DFT results

bilayer with MgAl2Se4 on top of phosphorene
functional: r2SCAN+rVV10
binding energy: 14.8 meV/Å²
spacing: 3.62 Å
interface dipole: -0.106 eV

In0.1875Al0.0625Ga0.75As/In0.375Ga0.625As0.625P0.375 heterojunction, (001) orientation, at the in-plane lattice constant of GaAs
functional: HSE06+SOC
electron barrier from the first layer into the second: 0.0217 eV
hole barrier from the first layer into the second: 0.109 eV
computed first layer's gap: 1.12 eV
computed second layer's gap: 1.25 eV

Gd3Si5 contact on BeTe (001)
functional: r2SCAN with HSE06 band edges
remark: this method failed a lab check: a barrier's change between two contacts on one III–V crystal; this method failed a lab check: a barrier's change between two nitrides or other such compounds on Si or Ge; 4f levels left out
electron barrier: 2.12 eV
hole barrier: 0.283 eV

fcc Cu (111)/monoclinic BiSe2 (100) interface
functional: r2SCAN+rVV10
shortest distance across: 2.40 Å
interface dipole: -0.106 eV

body-centered cubic Na (110)/rhombohedral Ti2O3 (11-20) interface, coincidence cell 4
functional: r2SCAN+rVV10
work of separation: 0.838 J/m²
shortest distance across: 2.26 Å
contact potential: -0.841 eV

ZnCr2O4 (Fd-3m)
functional: DFT-r2SCAN
largest atomic moment: 2.40 μB
magnetisation: 0.00 T
lead of parallel spins over the best other order: -38 meV per magnetic atom

Au contact on Si (110)
functional: DFT-r2SCAN
interface energy: 0.479 J/m²

Fm-3m Pt(110) on P31c Si3N4(10-10)
functional: r2SCAN+rVV10 with HSE06 band edges
remark: this method failed a lab check: a barrier's change between two metals on one substrate
electron barrier: 4.42 eV
hole barrier: 1.72 eV